When SrCuNpS3 in Cmcm is calculated with r²SCAN, the mean Bader charge (Sr) is 1.56 e, the mean Bader charge (Cu) is 0.39 e, the mean Bader charge (Np) is 1.83 e and the mean Bader charge (S) is -1.26 e. When LaMg8Cu4 intermetallic in I4/mmm is calculated with r²SCAN, the mean Bader charge (La) is 0.97 e, the mean Bader charge (Mg) is 1.21 e and the mean Bader charge (Cu) is -2.52 e.